First-principles data

At the r2SCAN level, Au1 Cu1 Pt1 in I4mm, no. 107 shows a ΔE<sub>f</sub> of -0.08 eV per atom.
According to r2SCAN, CeTm3S6 in P21/m has a ΔE<sub>f</sub> of -2.43 eV per atom.
According to r2SCAN, LaMg4Al2 in Cmmm has a ΔE<sub>f</sub> of -0.21 eV per atom.
According to r2SCAN+U, RbMn3AlO8 in Cm has a ΔE<sub>f</sub> of -2.23 eV per atom.
According to r2SCAN, Mg2 Pb1 in Pnma, no. 62 has a ΔE<sub>f</sub> of -0.11 eV per atom. As measured, Mg2 Pb1 (fluorite, Fm-3m) has a formation enthalpy of -52.7 kJ/mol (298 K).
At the r2SCAN level, Ta6NiRu5 in Immm shows a ΔE<sub>f</sub> of -0.31 eV per atom.
At the r2SCAN+rVV10 level, Se6 Tl2 U1 Zr2 in C2/m, no. 12 shows a ΔE<sub>f</sub> of -1.28 eV per atom.
At the r2SCAN level, Mg2 Mn1 Pd3 in C2/m, no. 12 shows a ΔE<sub>f</sub> of -0.64 eV per atom.